DFT results

crystal; system; functional; remark; reaction energy with each species adsorbed separately [eV]
elementary step *CH₃C(O)₂CHC(CH₃)O → *acac + *O over Ru(0001); acac: acetylacetonate; RPBE//rev-vdW-DF2; not checked against measurements; -0.95